Computed values

r²SCAN run on InO3Sc (Cm) finished: electron band mass = 0.35 m₀
PBE run on ordered RuGe0.125Si0.875 (R3) finished: V/N = 13.4 Å³ per atom
PBE run on CuF5Li4 (R-3m) finished: enthalpy of formation = -2.53 eV per atom
PBEsol run on Cs4HfI12Zr (R-3m), +2% biaxial strain in the (10-10) plane finished: V/N = 43.8 Å³ per atom